Computed values

At the GGA-PBEsol level, an O interstitial in ZB InP (neutral) shows a shortest O–P interatomic distance of 1.59 Å, a shortest O–In interatomic distance of 2.10 Å, a d(O–In) for the 2nd closest In atom of 2.91 Å, a d(O–P) for the 2nd closest P atom of 3.28 Å and an O–P distance (3rd nearest P atom) of 3.32 Å.

According to r²SCAN, an O interstitial in zinc-blende GaP (neutral) has a shortest O–P interatomic distance of 1.57 Å, a shortest O–Ga interatomic distance of 1.84 Å, a d(O–Ga) for the 2nd closest Ga atom of 2.75 Å, a d(O–P) for the 2nd closest P atom of 3.01 Å and an O–P distance (3rd nearest P atom) of 3.08 Å.